Calculated properties

Zn2AgSc4Mg (11-20) (space group #166), 4.8 Å thick film by HSEsol => electronic density of states near the Fermi level (within about 0.2 eV) 0.852 states/eV per atom
Sn4Pd5Ag3Zr4 (space group #215) by mBEEF => electronic density of states near the Fermi level (within about 0.4 eV) 0.311 states/eV per atom
MoWTa2P4 (space group #187), V_P^{0} (next to 3 Mo and 3 Ta), 32 atoms per supercell, pure elements as reference by MACE-MPA-0 (machine-learned potential) => E_f 2.91 eV
ErPd2Si2 (space group I4/mmm) by DFT-PBEsol => electronic density of states near the Fermi level (within about 0.2 eV) 1.573 states/eV per atom, electron spin polarization in an energy window around EF -64.10 %, highest spin magnetic moment among all atomic sites 2.564 μB [measured: ordered moment = 8.8 μB (for Er)]
HgMnCd2Te4 (space group #25), Bi_Mn, substitution level 1/4 by DFT-PBEsol (remark: doubtful: the moment doesn't fit the electron count, so bands are partly filled on this k-mesh) => M_tot per cell 4.665 μB, highest spin magnetic moment among all atomic sites 4.164 μB
GaCuHfSc (space group #216), Ga_Sc^{0}, 32 atoms per supercell, pure elements as reference by DFT-r2SCAN => E_f 1.01 eV
Ga3InBa2O8 (space group #166) by DFT-r2SCAN => Voigt–Reuss–Hill shear modulus 24.99 GPa, VRH Young's modulus 70.59 GPa, Poisson's ratio (Voigt–Reuss–Hill average) 0.412, longitudinal wave velocity of the polycrystalline aggregate 5.220 km/s, polycrystalline shear wave velocity 2.017 km/s, elastic Debye temperature θD 282.3 K
Ag2Cr2SiS6 (space group C2/m) by PBEsol+DMFT (remark: not the ground state) => maximum dynamically screened moment of a d shell in the paramagnetic state 3.095 μB, largest instantaneous d-shell magnetic moment 3.310 μB
Co3Cr (space group #123), V_Co^{0} (next to 8 Co and 4 Cr), 32-atom supercell, Co-rich conditions by r2SCAN+rVV10 => E_f 2.05 eV
Li2UN2 (space group P-3m1), (11-20) surface, 8.6 Å film by DFT-PBEsol => workfunction 2.50 eV
Ga5Cu6Sc3 (space group #12) by DFT (LDA) => electronic density of states near the Fermi level (within about 0.4 eV) 0.508 states/eV per atom
YCaSeS (space group #160) by DFT-r2SCAN => heat of formation -2.26 eV atom⁻¹
Ni9Nb2Ti2Zr2 (space group #1) by DFT-HSE06 => electronic density of states near the Fermi level (within about 0.4 eV) 0.633 states/eV per atom
SnPd2Pt2 (110) (space group #12), 10.2 Å thick film by r2SCAN+SOC => electronic density of states near the Fermi level (within about 0.2 eV) 0.711 states/eV per atom
NiRhY3 (space group #11) by PET-OMat-S (machine-learned potential) => V/N 23.1 A^3/atom
Al3Pt (space group #62) by MACE-MPA-0 (machine-learned potential) => V/N 16.5 A^3/atom
LiMnO2 (space group Fddd), Ag substituting for Li, 1 in 8 by B3LYP => calculated largest eigenvalue gap in the neighborhood of the Fermi level 2.667 eV, calculated gap between the highest occupied and lowest unoccupied levels 2.667 eV, M_tot per cell 0.000 μB, highest spin magnetic moment among all atomic sites 3.431 μB
Sr2Pt4GaAl3 (space group P-4m2), neutral Al vacancy (5-fold site), 30-atom cell, from the pure elements by DFT-r2SCAN => E_f 2.24 eV
Ag2MgTeSe4 (110) (space group #74), 11.1 Å thick film by DFT-HSE06 (remark: doubtful: it includes the strain energy of another functional's geometry) => E_surf 0.25 J/m²
HfZr2Ti5N8 (space group R3m) by r2SCAN+D3(BJ)-ATM => electronic density of states near the Fermi level (within about 0.4 eV) 0.392 states/eV per atom
galena (PbS) (space group #225), Sb_S, dopant: Sb, 12.5% by TPSS (remark: doubtful) => M_tot per cell 0.185 μB, highest spin magnetic moment among all atomic sites 0.030 μB
InGeGaTe3 (11-20) (space group #156), 4.2 Å thick film by WC => VBM depth below vacuum 4.95 eV
V3WSeTe7 (space group #160), W_Te^{0} (site 6 of 7), 36 atoms per supercell, pure elements as reference by r2SCAN+rVV10 => E_f 4.10 eV
Sc3CuO (space group Cmcm), (110) surface, 12.5 Å film by DFT-PBEsol => workfunction 3.12 eV